| compound | theory | remark | formation energy [eV] |
|---|---|---|---|
| defect cluster of two Y impurities and one adjacent vacancy (CN = 4 vacant site) in polar-phase HfO2 with Δμ(O) = −2 eV | VASP (HSE06 single points, Freysoldt) | Fermi level 2 eV below the conduction edge | 2.30 |